First-principles data

r²SCAN run on monoclinic Gd₂GeO₅ (P2₁/c) finished: calculated band-gap energy = 4.52 eV